Computed values

Calculations on the (01$\bar{1}$8) facet of intermetallic CuAu$_{4}$ (R$\bar{3}$m) with r²SCAN yield a surface energy of 1.0 J/m2. When Cu0.2Au0.8 (alloy) is measured, the mean surface energy is 1.14 J/m² (1123 K).